First-principles data

Task: estimate the DFT (r2SCAN) result for DyCuOSe (space group P4/nmm).
Answer: rms atomic displacement of dysprosium per Cartesian direction at 0 K 0.031 Å, rms atomic displacement of copper per Cartesian direction at 0 K 0.058 Å, rms atomic displacement of oxygen per Cartesian direction at 0 K 0.052 Å and rms atomic displacement of selenium per Cartesian direction at 0 K 0.043 Å